First-principles data

AmTi2O6 (C2/m) was studied in r2SCAN, where its cell volume per atom equals 12.2 Å³/atom.